DFT results

[r2SCAN+rVV10] CsTc2Br9 (P-6m2): calculated minimum direct band gap = 1.70 eV
[r2SCAN+U] LiAlV4O6 (C2): largest atomic magnetic moment = 2.15 μB, saturation magnetisation μ_0M_s = 0.00 T, min(E_non-FM) − EFM = -313 meV per magnetic atom
[r²SCAN] Na2CaC4 (P-4m2): ρ = 1.31 g/cm3, E_hull (compound itself excluded from the hull) = 301 meV/atom
[r2SCAN+rVV10] Ba2In4Ga2S11 (P1): magnetization M = 0.00 μ_B/atom